compound	case	theory	remark	binding energy for C_O^•••• + S_O^× ⇌ (C_O–S_O)^•••• (energy cost of separating the pair) [eV]
baddeleyite-type HfO2	S-C pair (SO–CO)	DFT-r2SCAN	C_O–S_O(+4) may not be converged; a level of C_O–S_O may be missing	1.28